First-principles data

Formula & System & Method & Remark & Result \\
\hline
O vacancy near the amorphous HfO2/amorphous InGaZn4O7 interface & 2.0 Å deep in the a-InGaZn4O7 layer measured from interface 2, bonded to 1 Ga, 1 In and 2 Zn & r2SCAN & one site in one model; a metastable level in HSE06; the glass itself may hold the carrier; includes a wider rearrangement of the stack; not converged with the cell's size; the same calculation in HSE06 missed its lab check & thermodynamic transition level ε(+1/0) relative to the valence band maximum of amorphous InGaZn4O7 1.01 eV \\
Zn on Al's site near the interface of amorphous Al2O3 on amorphous InGaZn4O7 & 5.2 Å into the amorphous Al2O3 from interface 1, at a site bonded to 4 O & HISS & one site in one model; the same calculation in HSE06 missed its lab check & thermodynamic transition level ε(+1/-1) relative to the valence band maximum of amorphous InGaZn4O7 1.43 eV \\